Computed values

r²SCAN+rVV10 predicts that K2PdCl4 [P4/mmm, #123] has an effective hole mass mh* along the direction of largest mass of 24.12 m0, a vertical energy spacing from the valence band edge to the next band below of 0.41 eV, a minimum CB to CB+1 separation ΔE_min around the CBM of 4.36 eV, a minimum energy spacing between the highest and second-highest valence bands near the band edge of 0.02 eV, a highest conduction- or valence-band effective mass m* in any direction of 24.12 m0 and a greater of the density-of-states masses mde and mdh of 6.12 m0.